Simulation summary

With rSCAN, we obtain for yttrium niobate (P-1) (remark: doubtful: it includes the strain energy of another functional's geometry) an energy relative to the P-4m2 phase of -202.8 meV per atom.
With PBEsol, we obtain for ordered Hf<sub>0.5</sub>Zr<sub>0.5</sub>O<sub>2</sub> (I4<sub>1</sub>/a) an energy relative to the P-4m2 phase of -0.28 meV per atom.
Calculations on ordered Hf<sub>0.5</sub>Zr<sub>0.5</sub>S<sub>2</sub> (P2<sub>1</sub>/c) with LDA (remark: doubtful: it includes the strain energy of another functional's geometry) yield an energy relative to the P-4m2 phase of -97.18 meV per atom.
With TPSS, we obtain for M'-type yttrium tantalate (remark: doubtful: it includes the strain energy of another functional's geometry) an energy relative to the P-4m2 phase of -208.0 meV per atom.
With PET-OMAD-S (machine-learned potential), we obtain for HfZrSe4 (P21/c) an energy relative to the P-4m2 phase of -154.6 meV per atom.
With RPBE, we obtain for scandium tantalate (C2/c) (remark: doubtful: it includes the strain energy of another functional's geometry) an energy relative to the P-4m2 phase of -106.8 meV per atom.
With PBE, we obtain for Ga<sub>4</sub>Sb<sub>3</sub>Bi (Amm2) an energy relative to the P-4m2 phase of 0.02 meV per atom.
Calculations on ordered Cd<sub>0.5</sub>Zn<sub>0.5</sub>Te (P3m1) with bond-order (force field) yield an energy relative to the P-4m2 phase of 11.86 meV per atom.
With PBE, we obtain for aluminum tantalate (C2/c) (remark: doubtful: it includes the strain energy of another functional's geometry) an energy relative to the P-4m2 phase of -135.0 meV per atom.
Calculations on ordered Mg<sub>0.5</sub>Zn<sub>0.5</sub>O (R-3m) with r2SCAN (remark: doubtful: it includes the strain energy of another functional's geometry) yield an energy relative to the P-4m2 phase of -29.63 meV per atom.
With PBE, we obtain for HfSnO<sub>4</sub> (Cmmm) (remark: doubtful: it includes the strain energy of another functional's geometry) an energy relative to the P-4m2 phase of -76.24 meV per atom.
Calculations on Cd2SeTe (P3m1) with SCAN (remark: doubtful: it includes the strain energy of another functional's geometry) yield an energy relative to the P-4m2 phase of 6.08 meV per atom.
With PBE, we obtain for HfTiO4 (Cmmm) an energy relative to the P-4m2 phase of -84.40 meV per atom.